- CsYHgSe3 in No. 63, (110) surface plane, film thickness 8.1 Å: DFT-r2SCAN γ_surf 0.33 J m-2
- Ge3SSeTe in No. 156, (11-20) surface plane, film thickness 9.9 Å: DFT-PBEsol mean NN distance 2.510 Å, slab thickness between the outermost nuclei 8.200 Å, separation of the closest pair of atoms 2.281 Å
- ordered Mg0.5Zn0.5O in No. 8, indium replacing zinc, -1.5% biaxial strain in the (10-10) plane (cubic {211}), 1 in 9 substituted: PBE+D3(BJ) (remark: doubtful: it includes the strain energy of another functional's geometry) substitution energy E_sub 1.25 eV
- Ga2AlSb3 in No. 6, neutral antimony monovacancy (site 4 of 6), 24-atom host supercell, chemical potentials taken from the elemental phases: DFT-PBEsol energy of formation 2.66 eV
- ordered Sb2Se1.5Te1.5 in No. 12, ultrathin sheet, 2L: MACE-MPA-0+D3(BJ) (machine-learned potential) cleavage energy 0.44 J m-2
- Cu2As in No. 129: WC near-Fermi-level density of states (DOS, window half-width ≈ 0.4 eV) 0.323 states/eV per atom
- HfVO4 in No. 65: DFT-PBE largest local magnetic moment (spin contribution) 1.006 Bohr magnetons
- Ga2AlSbAs2 in No. 44, (010) surface plane, film thickness 12.5 Å: DFT-PBE IP 4.73 eV